Ga5Al5C6N2 (space group P3m1), +1.8% shear strain between [11-20] and [1-100] / PET-OMat-S (machine-learned potential) / energy relative to the unstrained cell: 1.215 meV/atom / shear stress: 1.795 GPa